DFT results

Crystal & Case & measured & Functional & Remark & Result \\
\hline
sphalerite-type AlN with Sr and Zr occupying 16.7% and 16.7% of the cation sublattice, respectively & zero stress, one Al₃₂Sr₈Zr₈N₄₈ special quasirandom structure (SQS) & - & GGA-PBEsol & not checked against measurements & lattice constant a 4.649 Å \\
HfO₂ (polar orthorhombic Pca2₁) doped with Mg on 3.12% of the cation sublattice and charge-balanced by vacancies on 1.56% of O sites & (111) thin film under -2% biaxial strain, one quasirandom Hf₃₁MgO₆₃ supercell & - & GGA-PBEsol & not checked against measurements & lattice constant a 5.177 Å; lattice constant b 4.988 Å; lattice constant c 5.021 Å \\
zb-Al₀.₇₅Sc₀.₂₅N supercell whose cation sublattice is 2.08% zinc and whose anion sublattice is 2.08% oxygen & zero stress, one Al₃₅Sc₁₂ZnN₄₇O special quasirandom structure (SQS) & - & LDA & not checked against measurements & lattice constant a 4.460 Å \\
wurtzite AlN with Ca on 8.33% of the cation sites and V on 4.17% of the cation sites & stress-free, one quasi-random Al42Ca4V2N48 cell & - & HSE06 & not checked against measurements & lattice constant a 3.166 Å; lattice constant c 5.017 Å \\
(Ca, Ta)-codoped w-AlN with Ca on 8.33% and Ta on 4.17% of cation sites & zero stress, one Al₄₂Ca₄Ta₂N₄₈ special quasirandom structure (SQS) & - & r²SCAN & not checked against measurements & lattice constant a 3.181 Å; lattice constant c 5.041 Å \\
w-Zn₀.₆₇Mg₀.₃₃O:Sr with Sr at 4.17% of cation sites & zero stress, one Zn₃₀Mg₁₆Sr₂O₄₈ special quasirandom structure (SQS) & - & HSE06 & not checked against measurements & lattice constant a 3.287 Å; lattice constant c 5.205 Å \\
tetragonal SnP & - & a = 3.831, c = 5.963 Å (GeP type, tetragonal, high-pressure phase quenched to ambient, powder X-ray diffraction) & RPBE & - & lattice constant a 3.8905 Å; lattice constant c 6.2054 Å \\
hexagonal NbB₂ & - & a = 3.089, c = 3.303 Å (ε, hexagonal) & r²SCAN & - & lattice constant a 3.102 Å; lattice constant c 3.323 Å \\